Calculations on Cs2ReO2S2 in C2/c with r2SCAN+rVV10 yield a calculated E_g^dir of 0.79 eV and a calculated SOC-corrected band gap of 0.70 eV.
With HSE06, we obtain for Na₂Cu₂ZrSe₄ in #12 a calculated E_g^dir of 0.39 eV, a calculated SOC-corrected band gap of 0.36 eV and a calculated lowest direct energy gap with spin–orbit effects of 0.36 eV.